compound & space group & case & method & remark & result \\
\hline
amorphous InGaZnO4 with a low mass density of 5.53 g cm⁻³ & - & In atom (bonded to 6 O at 2.08 to 2.39 Å), defect-free, melt-quenched sample 6 & HSE06 on r2SCAN geometries & such values missed their lab check, which had only other elements; a learned potential made the glass & C_Q(¹¹⁵In) 225 MHz \\
the gas-phase dissociation Ti(SiCl3)Cl3 → TiCl3 + SiCl3 & - & - & B2GP-PLYP-D3(BJ)//ωB97X-D3(BJ) & not checked against measurements & bond cleavage energy at 0 K 2.00 eV \\
reaction Mo(C6H6)* → Mo* + C6H6* on Mo/N-terminated β-Mo2N(001) & - & - & RPBE//rev-vdW-DF2 & this method puts whole depositions too far uphill & reaction energy with each species adsorbed separately 0.40 eV \\
diamond cubic silicon & - & V_Si-mediated B_Si diffusion, path: the lowest for long-range travel, charge 0 & hybrid DFT (HSE06) & a rival form or path lies close; the same calculation in r2SCAN missed its lab check & volume of migration, defined as +∂E_m/∂p -9.0 Å^3; lowest slope of migration energy vs. tensile biaxial strain in the (001) plane among hop orientations 53 meV/%; dE_m/dε for in-plane biaxial strain, (001) plane (ε > 0 in tension, max. over orientations) 78 meV/%; lowest (signed) strain coefficient of the migration energy among orientations, under uniaxial tension along [110] -78 meV/%; (∂E_m/∂ε)_max over orientations, uniaxial stress along [110], tension positive 148 meV/% \\
a 6-atom Sb cluster on Ta(110) & - & lowest heaped or upright form & r2SCAN+rVV10 & - & shortest Sb-Sb internuclear distance in the cluster 2.69 Å; shortest bond length to surface Ta 2.70 Å; cluster charge by Bader (QTAIM) partitioning -2.10 e; total Hirshfeld spin moment of the cluster 0.0 Bohr magnetons; energy to detach the cluster from the support with its shape held frozen (positive if bound) 13.54 eV \\
β-Si3N4(0001) slab terminated by 6.0 NH2 and 6.0 NH per square nanometer of surface & - & C atom (in C3H12HfN3; bonded to 3 H and N) of the adsorbed product of the step N-Hf(NH2)(NEtMe)2* + NH3 → N-Hf(NH2)2(NEtMe)* + HNEtMe (earlier: Hf(NEtMe)4 binds at N-H and loses NEtMe as HNEtMe, then NH3 replaces the grafted group's NEtMe with NH2, releasing HNEtMe), adsorption density 0.67 nm⁻² & r2SCAN on r2SCAN+rVV10 geometries & the product may have lower forms & ground-state Bader charge of C 0.37 e; Bader atomic charge q(C) in the core-hole final state, hole charge counted -0.77 e; adsorbate's uptake of Bader electrons in response to core ionisation (overstates the charge transfer) 0.12 \\
clean Co(0001) & - & band of the scissor of CH2 bonded to C and S (one mode per cell) at the reacting site after the step EtSH → SEt* + H* (EtSH dissociates at a bond to H), cell area 0.8 nm² & DFT-PBEsol & not checked against measurements; the product may have lower forms & out-of-plane IR intensity per cell 0.1 km/mol \\
splitting of chemisorbed or physisorbed CH3N(CH3)CH2CHCH2 into N(CH3)2* + CH2CHCH2* on aluminum-terminated θ-CuAl2(001) & - & - & harmonic transition-state theory on RPBE//rev-vdW-DF2 & - & log10 of the rate constant of the forward reaction in s⁻¹ at 200 °C 6.0; log10 of the rate constant of the forward reaction in s⁻¹ at 300 °C 7.4; log10 of the rate constant of the forward reaction in s⁻¹ at 400 °C 8.4; log₁₀(k_−1/s⁻¹), reverse step, per site with θ = 1 for each reacting adsorbate, T = 300 °C 0.5; log10 of the reactive sticking probability at 300 °C -6.0 \\
short-circuited Ru(0001)/Hf0.5Zr0.5O2(111)/Ru(0001) capacitor with a polar Pca2_1 film & - & 6 cation planes thick, ordered alloy, hcp Ru strained to fit the film, abrupt single-domain model, polarization counted from cubic fluorite, with 1/2 O removed for each outermost cation at its top interface, polarized toward the top interface & r2SCAN+rVV10 & the same calculation in HSE06 missed its lab check & n-type SBH (polarization away from the interface) 1.75 eV; n-type Schottky barrier with polarisation pointing towards the interface 1.58 eV; E_F − E_V at the interface that the polarisation points away from 2.84 eV; depth of the valence-band maximum below the electrode Fermi level (P toward the interface) 3.01 eV \\
gas-phase reaction Al(CH3)Br2 → AlBr + CH3Br & - & - & PBE0-D3(BJ) & the same calculation in ωB97M-V missed its lab check on main-group barriers & one-step enthalpy of activation, 298 K 398.0 kJ/mol; activation entropy of an individual reaction step at 298 K and 1 bar 15 J/(mol K) \\
gas-phase protolysis MoCp(CO)2(NO) + N2H4 → Mo(NH2NH)(CO)2(NO) + CpH & - & - & PBE0-D3(BJ)//ωB97X-D3(BJ) & the same calculation in ωB97M-V missed its lab check on activation energies; the saddle lies below the separated products & H(TS) − H(separated reactants) at 298 K on the singlet (S = 0) surface 99.9 kJ/mol \\
the reaction CH2NH* → CH2* + NH* on Mo/Si-terminated tetragonal MoSi2(110) & - & - & harmonic transition-state theory on optB88-vdW//rev-vdW-DF2 & the same calculation in rev-vdW-DF2 missed its lab check on barriers & log10 of the rate constant of the forward reaction in s⁻¹ at 200 °C 0.2; log10 of the rate constant of the forward reaction in s⁻¹ at 300 °C 2.7; log10 of the rate constant of the forward reaction in s⁻¹ at 400 °C 4.4; log₁₀(k_−1/s⁻¹), reverse step, per site with θ = 1 for each reacting adsorbate, T = 300 °C -3.8; log10 of the reactive sticking probability at 300 °C 0.0 \\
amorphous 4:2:3 indium-gallium-zinc oxide & - & Zn atom (bonded to 3 O and 1 H; to 4 O without the defect; 2.07 Å from the defect) at an O vacancy holding one H (charge +1; as H on metal; the missing O was bonded to 2 In and 1 Zn; nearest metals In at 2.0 Å, Zn at 2.1 Å, In at 2.1 Å, Ga at 3.5 Å and In at 3.5 Å) & LAK on r2SCAN geometries & such values missed their lab check; a learned potential made the glass & ⁶⁷Zn quadrupole coupling constant (C_Q) 53.8 MHz \\
2H-molybdenum ditelluride & P6_3/mmc, hexagonal & Hf_Mo defect & G0W0@r2SCAN + r2SCAN+rVV10 relaxation energies & spin-orbit coupling matters here, and is left out; less sure for a partly filled d or f shell; not converged with the cell's size; not checked against measurements & (-2/-1) level relative to the valence band maximum 0.62 eV \\
gas-phase reaction Hf(vinyl)Cl3 → HfHCl3 + C2H2 & - & - & transition-state theory on CCSD(T)//PBE0-D3(BJ) & not checked against measurements; the saddle lies below the separated products & log10(k∞/s⁻¹) at 200 °C -6.4; log10(k∞/s⁻¹) at 300 °C -3.0; log10(k∞/s⁻¹) at 400 °C -0.5 \\
H-transfer step from adsorbed CH3CH2CH2 to the Ru(0001) surface, CH3CH2CH2* → CH3CHCH2* + H* & - & - & optB88-vdW//rev-vdW-DF2 & the same calculation in rev-vdW-DF2 missed its lab check & forward barrier E_a,fwd, referenced to the adsorbed reactant 0.19 eV \\